Computed values

Calculations on migration of the S interstitial in β-Ga2O3 (C2/m, No. 12) (path: the lowest for long-range travel along one line, charge +2) with PBEsol (remark: a rival form or path lies close; not checked against measurements) yield a migration volume (positive if pressure raises the barrier) of -3.9 Å³, a dE_m/dε for in-plane biaxial strain, (001) plane (ε > 0 in tension) of 134 meV/% and a change in migration barrier per unit tensile strain, uniaxial stress along [100] of 55 meV/%.